Compound	Case	Method	Remark	Result
bare, unpassivated (10-10) AlN	surface N atom (bonded to 3 Al, and to Hf of the adsorbate; level with the adsorbate-free surface's top heavy atom) beside reacted Hf(NEtMe)4 (split into C9H24HfN3 (on Al and N) and C3H8N (on Al)), at a coverage of 0.59/nm²	HSE06 ΔSCF on r2SCAN+rVV10 geometries	its lab check passed, but had no case like this; other products may be lower	N 1s BE (vs. E_vac of the adsorbate-free surface, one-point calibration to experiment) 400.98 eV; N 1s relative binding energy (substrate line set to zero) -0.14 eV
fluorinated alpha-Al2O3(0001), 15.3 F/nm²	ligand transfer F* + SiCl4 → Cl* + SiFCl3, which hands Cl to a top Al atom (originally bonded to 3 O and 3 F; already with 2 Cl in place of as many F), 1.37 nm² slab cell	r2SCAN+rVV10	a surface atom is also pulled from its site; the product has a lower form	ΔZPE of reaction (separated reactants → separated products) -0.03 eV